{"formula": "NbCrN", "sg": "P4/nmm", "case": "-0.5% uniaxial strain along [110]", "xc": "PBEsol", "calculated band gap [eV]": 0.00}